Calculations on CoCuAl2 in Cmme with r2SCAN meta-GGA yield a Debye temperature derived from elastic moduli of 580.3 K.
Calculations on VCu3STe3 in R3m with GGA-PBEsol yield a Debye temperature derived from elastic moduli of 232.3 K.
Calculations on TaSiGe in P3_112 with HSEsol yield a Debye temperature derived from elastic moduli of 499.3 K.
Calculations on Ba5SrZrO8 in Immm with r2SCAN meta-GGA yield a Debye temperature derived from elastic moduli of 344.1 K.
Calculations on In2Ni2Ca in C2/m with GGA-PBEsol yield a Debye temperature derived from elastic moduli of 250.0 K.
Calculations on BaAgZn2 in R3m with GGA-PBEsol yield a Debye temperature derived from elastic moduli of 178.8 K.
With GGA-PBEsol, we obtain for GaNi2P in P2_1/c a Debye temperature derived from elastic moduli of 423.9 K.
With GGA-PBEsol, we obtain for CoScH3 in Cmcm a Debye temperature derived from elastic moduli of 680.7 K.
With GGA-PBEsol, we obtain for MgZn3S2Se2 in Pm a Debye temperature derived from elastic moduli of 290.9 K.
Calculations on SnCa2S2O2 in Pbam with MACE-MPA-0 (machine-learned potential) yield a Debye temperature derived from elastic moduli of 342.7 K.
Calculations on Zn4Be2TeSe5 in Cm with HSE06 hybrid DFT yield a Debye temperature derived from elastic moduli of 300.0 K.
Calculations on SrBaNaO6I in F-43m with GGA-PBEsol yield a Debye temperature derived from elastic moduli of 390.1 K.
With SevenNet-l3i5 (machine-learned potential), we obtain for TaNb4ZrGe4 in P4/m a Debye temperature derived from elastic moduli of 351.3 K.
Calculations on PdRh5Y6 in Cmmm with GGA-PBEsol yield a Debye temperature derived from elastic moduli of 258.5 K.
With GGA-PBEsol, we obtain for TlHfS2F in P21/m a Debye temperature derived from elastic moduli of 166.8 K.
With GGA-PBEsol, we obtain for CuNaCsP in P2_1/m a Debye temperature derived from elastic moduli of 182.4 K.